{"compound": "rhombohedral Ta2NbAu6", "space_group": "R-3m, no. 166", "method": "PBEsol+DMFT", "largest lasting moment of a d shell in the paramagnet [μB]": 0.116, "largest instantaneous moment of a d shell [μB]": 1.760, "mass enhancement of the quasiparticles": 1.044}
{"compound": "CoNiAg4", "space_group": "P4/mmm", "system": "on the lattice of CoNiCu4", "method": "PBEsol+DMFT", "largest lasting moment of a d shell in the paramagnet [μB]": 0.785, "largest instantaneous moment of a d shell [μB]": 1.487, "mass enhancement of the quasiparticles": 2.174}
{"compound": "tetragonal SrMnCoP2", "space_group": "I-4m2, no. 119", "method": "PBEsol+DMFT", "largest lasting moment of a d shell in the paramagnet [μB]": 0.384, "largest instantaneous moment of a d shell [μB]": 1.959, "mass enhancement of the quasiparticles": 1.359}
{"compound": "hexagonal TiWPt6", "space_group": "P-6m2, no. 187", "method": "PBEsol+DMFT", "largest lasting moment of a d shell in the paramagnet [μB]": 0.084, "largest instantaneous moment of a d shell [μB]": 1.563, "mass enhancement of the quasiparticles": 1.033}
{"compound": "orthorhombic ordered Ta0.5Nb0.5N", "space_group": "Pmma, no. 51", "method": "PBEsol+DMFT", "largest lasting moment of a d shell in the paramagnet [μB]": 0.000, "largest instantaneous moment of a d shell [μB]": 1.566, "mass enhancement of the quasiparticles": 1.038}
{"compound": "orthorhombic FeNi5", "space_group": "Cmmm, no. 65", "method": "PBEsol+DMFT", "largest lasting moment of a d shell in the paramagnet [μB]": 2.533, "largest instantaneous moment of a d shell [μB]": 2.756}
{"compound": "hexagonal TiIrPt", "space_group": "P63/mmc, no. 194", "method": "PBEsol+DMFT", "largest lasting moment of a d shell in the paramagnet [μB]": 0.051, "largest instantaneous moment of a d shell [μB]": 1.562, "mass enhancement of the quasiparticles": 1.042}
{"compound": "tetragonal MoO2", "space_group": "P42/mnm, no. 136", "system": "fixed VO2 cell", "method": "PBEsol+DMFT", "largest lasting moment of a d shell in the paramagnet [μB]": 0.322, "largest instantaneous moment of a d shell [μB]": 1.683, "mass enhancement of the quasiparticles": 1.393}
{"compound": "rhombohedral PtNi3", "space_group": "R-3m, no. 166", "method": "PBEsol+DMFT", "largest lasting moment of a d shell in the paramagnet [μB]": 0.437, "largest instantaneous moment of a d shell [μB]": 1.066, "mass enhancement of the quasiparticles": 2.501}
{"compound": "tetragonal La2Rh4CuNiB2", "space_group": "I4/mmm, no. 139", "method": "PBEsol+DMFT", "largest lasting moment of a d shell in the paramagnet [μB]": 0.084, "largest instantaneous moment of a d shell [μB]": 1.206, "mass enhancement of the quasiparticles": 1.123}
{"compound": "ScNiSn", "space_group": "P63mc", "method": "PBEsol+DMFT", "largest lasting moment of a d shell in the paramagnet [μB]": 0.098, "largest instantaneous moment of a d shell [μB]": 0.993, "mass enhancement of the quasiparticles": 1.201}
{"compound": "Fe7Ni", "space_group": "R-3m", "method": "PBEsol+DMFT", "largest lasting moment of a d shell in the paramagnet [μB]": 2.107, "largest instantaneous moment of a d shell [μB]": 2.517}
{"compound": "ScNb2B6", "space_group": "P6/mmm", "method": "PBEsol+DMFT", "largest lasting moment of a d shell in the paramagnet [μB]": 0.087, "largest instantaneous moment of a d shell [μB]": 1.674, "mass enhancement of the quasiparticles": 1.047}
{"compound": "WRu2Co", "space_group": "P4/mmm", "method": "PBEsol+DMFT", "largest lasting moment of a d shell in the paramagnet [μB]": 0.202, "largest instantaneous moment of a d shell [μB]": 1.532, "mass enhancement of the quasiparticles": 1.284}
{"compound": "trigonal BaRuAsO6", "space_group": "P312, no. 149", "method": "PBEsol+DMFT", "remark": "not the ground state", "largest lasting moment of a d shell in the paramagnet [μB]": 2.406, "largest instantaneous moment of a d shell [μB]": 2.717}
{"compound": "CoPt2Ni", "space_group": "P4/mmm", "method": "PBEsol+DMFT", "largest lasting moment of a d shell in the paramagnet [μB]": 1.595, "largest instantaneous moment of a d shell [μB]": 1.917, "mass enhancement of the quasiparticles": 3.089}
{"compound": "TiNbAl", "space_group": "Imm2", "method": "PBEsol+DMFT", "largest lasting moment of a d shell in the paramagnet [μB]": 0.148, "largest instantaneous moment of a d shell [μB]": 1.764, "mass enhancement of the quasiparticles": 1.146}
{"compound": "tetragonal MoAu2Ag", "space_group": "P4/mmm, no. 123", "method": "PBEsol+DMFT", "largest lasting moment of a d shell in the paramagnet [μB]": 0.182, "largest instantaneous moment of a d shell [μB]": 1.816, "mass enhancement of the quasiparticles": 1.121}
{"compound": "Rh3AsP", "space_group": "I212121", "system": "+1.6% biaxial strain in the (100) plane", "method": "PBEsol+DMFT", "largest lasting moment of a d shell in the paramagnet [μB]": 0.072, "largest instantaneous moment of a d shell [μB]": 1.185, "mass enhancement of the quasiparticles": 1.108}
{"compound": "trigonal TiWVC3", "space_group": "P3m1, no. 156", "system": "(10-10) biaxial strain, ε = +1%", "method": "PBEsol+DMFT", "largest lasting moment of a d shell in the paramagnet [μB]": 0.204, "largest instantaneous moment of a d shell [μB]": 1.751, "mass enhancement of the quasiparticles": 1.137}
{"compound": "Heusler MnCo2Ge", "system": "under an applied pressure of 7.5 GPa", "method": "PBEsol+DMFT", "largest lasting moment of a d shell in the paramagnet [μB]": 3.337, "largest instantaneous moment of a d shell [μB]": 3.528}
{"compound": "tetragonal W3V", "space_group": "P4/mmm, no. 123", "method": "PBEsol+DMFT", "largest lasting moment of a d shell in the paramagnet [μB]": 0.112, "largest instantaneous moment of a d shell [μB]": 1.781, "mass enhancement of the quasiparticles": 1.066}
{"compound": "Heusler TiCo2Al", "space_group": "Fm-3m, no. 225", "system": "under uniaxial strain of -1% in the [110] direction", "method": "PBEsol+DMFT", "largest lasting moment of a d shell in the paramagnet [μB]": 0.350, "largest instantaneous moment of a d shell [μB]": 1.582, "mass enhancement of the quasiparticles": 1.659}
{"compound": "monoclinic Fe4CoNiB4", "space_group": "C2/m, no. 12", "method": "PBEsol+DMFT", "largest lasting moment of a d shell in the paramagnet [μB]": 1.190, "largest instantaneous moment of a d shell [μB]": 1.985, "mass enhancement of the quasiparticles": 3.402}
{"compound": "orthorhombic HfNbSi", "space_group": "Ima2, no. 46", "method": "PBEsol+DMFT", "largest lasting moment of a d shell in the paramagnet [μB]": 0.078, "largest instantaneous moment of a d shell [μB]": 1.739, "mass enhancement of the quasiparticles": 1.061}
{"compound": "tetragonal HfPdCuGe2", "space_group": "I-4m2, no. 119", "method": "PBEsol+DMFT", "largest lasting moment of a d shell in the paramagnet [μB]": 0.000, "largest instantaneous moment of a d shell [μB]": 0.723, "mass enhancement of the quasiparticles": 1.004}
{"compound": "tetragonal YRu2SiP", "space_group": "I4mm, no. 107", "system": "fixed YFe2SiP cell", "method": "PBEsol+DMFT", "largest lasting moment of a d shell in the paramagnet [μB]": 0.063, "largest instantaneous moment of a d shell [μB]": 1.411, "mass enhancement of the quasiparticles": 1.076}
{"compound": "tetragonal Sc2RuIn", "space_group": "P4/mmm, no. 123", "system": "under an applied pressure of 6 GPa", "method": "PBEsol+DMFT", "largest lasting moment of a d shell in the paramagnet [μB]": 0.000, "largest instantaneous moment of a d shell [μB]": 1.446, "mass enhancement of the quasiparticles": 1.026}
{"compound": "trigonal RuPt2", "space_group": "P-3m1, no. 164", "method": "PBEsol+DMFT", "largest lasting moment of a d shell in the paramagnet [μB]": 0.232, "largest instantaneous moment of a d shell [μB]": 1.613, "mass enhancement of the quasiparticles": 1.107}
{"compound": "tetragonal NiAl4Ga", "space_group": "P4/mmm, no. 123", "method": "PBEsol+DMFT", "largest lasting moment of a d shell in the paramagnet [μB]": 0.018, "largest instantaneous moment of a d shell [μB]": 0.945, "mass enhancement of the quasiparticles": 1.021}
{"compound": "tetragonal MoCuPt", "space_group": "I4mm, no. 107", "method": "PBEsol+DMFT", "largest lasting moment of a d shell in the paramagnet [μB]": 0.084, "largest instantaneous moment of a d shell [μB]": 1.780, "mass enhancement of the quasiparticles": 1.079}
{"compound": "cubic Co7Cu", "space_group": "Fm-3m, no. 225", "method": "PBEsol+DMFT", "largest lasting moment of a d shell in the paramagnet [μB]": 0.901, "largest instantaneous moment of a d shell [μB]": 1.642, "mass enhancement of the quasiparticles": 2.616}